HSE06 gives Na4SiGeO6 [Cm] (2 + 2 superlattice) a calculated energy band gap of 5.1 eV. LDA predicts that trigonal Lu₂H₂ClI₃ [#156] has a calculated energy band gap of 2.8 eV. r2SCAN-L gives cubic Hf₆PtPd [#200] a calculated energy band gap of 0.0 eV. PBEsol predicts that orthorhombic SrYLuH₈ [#25] (superlattice period 2 + 2) has a calculated energy band gap of 0.0 eV. PBEsol+DMFT predicts that tetragonal ZrTiMn₂Co₂Ga₂ [#115] (superlattice period 1 + 1) has a calculated energy band gap of 0.0 eV. HISS gives tetragonal FeCo₄ZnGa₂ [#123] a calculated energy band gap of 0.0 eV. PBEsol+DMFT predicts that hexagonal Ag₂CuNiIn₄ [#187] (superlattice period 1 + 1) has a calculated energy band gap of 0.0 eV. HSE06 predicts that rhombohedral Sc₃InSe₃S₃ [#146] (superlattice period 1 + 1) has a calculated energy band gap of 2.0 eV.